(110)-oriented PtAcP surface (P2₁3, #198) by RPBE → RPBE adsorption energy of N -0.30 eV
(112̄1)-oriented TcZrP surface (P6̄2m, #189) by RPBE → RPBE adsorption energy of N -1.02 eV
(111̄)-oriented Ni₂DyB₂ surface (C2/c, #15) by RPBE → RPBE adsorption energy of N -1.24 eV
(001)-oriented Al₂Ba₃Si₂ surface (Immm, #71) by RPBE → RPBE adsorption energy of N -0.31 eV
LiLaSb2 (P4/nmm), (102) surface by RPBE → RPBE adsorption energy of N 0.32 eV
(131)-oriented NiErSi₂ surface (Cmcm, #63) by RPBE → RPBE adsorption energy of N -0.72 eV
(111)-oriented Ga₃Co₂₀B₆ surface (Fm3̄m, #225) by RPBE → RPBE adsorption energy of N -0.08 eV, RPBE adsorption energy of O -0.28 eV, difference in energy of adsorption (N minus O) at the GGA-RPBE level 0.21 eV
Gd2Ru5B4 (Fmmm), (010) surface by RPBE → RPBE adsorption energy of N -1.33 eV
(001)-oriented PdRhLa₂ surface (Amm2, #38) by RPBE → RPBE adsorption energy of N -0.40 eV
(101̄0)-oriented Os₃LuB₂ surface (P6/mmm, #191) by RPBE → RPBE adsorption energy of N -1.65 eV
(001)-oriented ZrLaGe surface (I4/mmm, #139) by RPBE → RPBE adsorption energy of N -0.55 eV
(010)-oriented Ru₂Ni₆Th₂P surface (Amm2, #38) by RPBE → RPBE adsorption energy of N -1.27 eV
Ca2SmNi2 (C2/m), (001) surface by RPBE → RPBE adsorption energy of N -0.90 eV
(001)-oriented Ir₂Ni₂Tb₂As₃ surface (I4̄m2, #119) by RPBE → RPBE adsorption energy of N 0.66 eV
(001)-oriented AuPdLa₂ surface (Pmma, #51) by RPBE → RPBE adsorption energy of N -0.79 eV
(110)-oriented OsHf surface (Pm3̄m, #221) by RPBE → RPBE adsorption energy of N -1.16 eV